Calculations on the cubic GaPd2Sc (110) surface [Fm-3m, No. 225] (6.7 Å thick layer) with r²SCAN yield an E_surf of 1.28 J m⁻².

With LDA, we obtain for monoclinic FeTi5N6 [C2/m, No. 12] (remark: not the ground state) a mean density of states in a window of roughly ±0.4 eV centred on E_F of 0.418 states/eV per atom, a degree of spin polarisation around E_F of -12.34 % and a largest local magnetic moment (spin contribution) of 3.260 μB.

Calculations on Al substituting for Si in La2RhSi3 [P6/mmm] (1 in 12) with optB88-vdW yield a mean density of states in a window of roughly ±0.4 eV centred on E_F of 0.499 states/eV per atom.

With HLE17, we obtain for monoclinic ordered ZnSe0.5Te0.5 [Cm, No. 8] a calculated widest DOS gap near the Fermi level E_F of 1.811 eV and a calculated gap between the highest occupied and lowest unoccupied levels of 1.811 eV. Experiment gives ZnSe0.5Te0.5 (alloy, F-43m) a band gap of 2.3 eV.

Calculations on K substituting for La (6-fold site) in La4Ti3O12 [R-3] (1 in 8) with r²SCAN (remark: doubtful: a label or description may not fit the structure that was computed) yield a doped-site bond distance d_avg, averaged over the 6 nearest neighbours of 2.760 Å.

With HSE, we obtain for orthorhombic Ag2CoSc6 [Amm2, No. 38] a mean density of states in a window of roughly ±0.4 eV centred on E_F of 0.980 states/eV per atom.

Calculations on trigonal ordered Mg0.125Cd0.125Zn0.75O [P3m1, No. 156] with r2SCAN0 yield a calculated widest DOS gap near the Fermi level E_F of 3.489 eV and a calculated gap between the highest occupied and lowest unoccupied levels of 3.489 eV.

Calculations on the point defect P_N (3-fold site) in orthorhombic Hf3N2O3 [Cmc2_1, No. 36] (1-in-8 replacement) with DD-r2SCANH yield a calculated widest DOS gap near the Fermi level E_F of 3.571 eV and a calculated gap between the highest occupied and lowest unoccupied levels of 3.571 eV.

Calculations on the point defect V_Mo^0 (site 3 of 3) in monoclinic ordered W0.25Mo0.75S1.5Te0.5 [Pm, No. 6] (24 atoms per supercell) with HSE yield a calculated widest DOS gap near the Fermi level E_F of 0.846 eV and a calculated gap between the highest occupied and lowest unoccupied levels of 0.846 eV.

Calculations on the (11-20) surface of PtNiO2 [R-3m] (5.7 Å film) with HSE (remark: not the ground state; doubtful: it includes the strain energy of another functional's geometry) yield an E_surf of 1.05 J m⁻².

With GGA-PBEsol, we obtain for the tetragonal InNi2La2 (100) surface [P4/mbm, No. 127] (11.3 Å thick layer) a WF of 2.73 eV.

Calculations on the rhombohedral NiPtCoSi3 (11-20) surface [R3m, No. 160] (5.6 Å thick layer) with r²SCAN (remark: doubtful: the cells may differ in a second way, such as a distortion that only some of them made, so their differences needn't come from the stated change) yield a WF of 4.97 eV.

With LDA, we obtain for the point defect V_Ag^0 (site 1 of 4) in triclinic Sn2Ag8Mg [P-1, No. 2] (vs. pure elements, 33 atoms/cell) (remark: doubtful: it includes the strain energy of another functional's geometry) a formation energy of 0.78 eV.

Calculations on Ca substituting for Zn (site 2 of 2) in 4H-ZnS [P63mc] (1 in 16) with HSE (remark: doubtful: it includes the strain energy of another functional's geometry) yield a ΔE_sub of -1.43 eV.

With GGA-PBEsol, we obtain for the point defect Li_Pd in tetragonal PdNb2 [P4/nmm, No. 129] (1-in-8 replacement) a ΔE_sub of 1.04 eV.

With rev-vdW-DF2, we obtain for K substituting for Ba (14-fold site) in Ba3Ga2Al3 [P63/mmc] (1 in 12) a mean density of states in a window of roughly ±0.4 eV centred on E_F of 0.481 states/eV per atom.